Computed values

When the Al-terminated RuAl(100) surface with one Al atom at 5.8 Å depth replaced by I is calculated with BEEF-vdW on rescaled rev-vdW-DF2 geometries (remark: the same calculation in rev-vdW-DF2 missed its lab check on pure metals), the substitution energy ΔE$_{sub}$ (I source: HI gas minus 0.5 H$_2$, Al sink: solid Al) is 3.35 eV.
We ran rev-vdW-DF2 on Hf substituting for one W atom at a depth of 4.4 Å in W(110) (remark: this method missed its lab check on pure metals) and found that its substitution energy E$_{sub}$ (Hf on the W site, elemental solid reference states) is -0.33 eV.